## dissociative ionization of gaseous CF by electron impact to form C⁺ + F + 2 e⁻
PBE0-D3(BJ)//ωB97X-D3(BJ) results
remark: not checked against measurements
thermochemical threshold E_th(0 K): 17.25 eV